Computed values

1. α-cristobalite SiO2(101) surface with 2.4 OSi(CH3)3 and 2.4 OH groups per nm², Zr atom (in a molecule with no bond to the surface; bonded to 4 N) of intact adsorbed Zr(NMe2)4, surface coverage 0.61 nm⁻²: r2SCAN+rVV10 (remark: one of several forms of this termination) shortest bond length Zr-N 2.06 Å, longest bond length Zr-N 2.07 Å, height above the adsorbate-free surface's top heavy atom 1.3 Å